Calculations on ReSSe3Sn (P3m1) (-1% (0001) biaxial strain) with PBE+D3(BJ) yield an electronic DOS in a window of about ±0.2 eV centered on the Fermi energy of 0.590 states/eV per atom, a strain energy of 1.892 meV/atom and an avg. in-plane stress (+ = tension) of -1.342 GPa.

With DFT (LDA), we obtain for N3Sc2Y (P-3m1) (+1% biaxial (0001) strain at constant perpendicular cell length) an electronic DOS in a window of about ±0.2 eV centered on the Fermi energy of 0.029 states/eV per atom.